Computed values

compound  symmetry  system  theory  result
WTiC2  R-3m  neutral tungsten vacancy (VW), periodic cell with 28 atoms  DFT (PBE)  near-Fermi-level density of states (DOS, window half-width ≈ 0.4 eV) 0.308 states/eV per atom
ordered ZnTe0.75S0.25  P-43m  -  DFT (PBE)  excess enthalpy over a mechanical mixture of F-43m ZnTe and F-43m ZnS 42.40 meV per atom